First-principles data

[SCAN+rVV10] SnPbSeTe (C2, No. 5): heat of formation = -0.36 eV atom⁻¹
[r2SCAN] Ba8Zn4N4SbAs2P (Cm): heat of formation = -0.93 eV atom⁻¹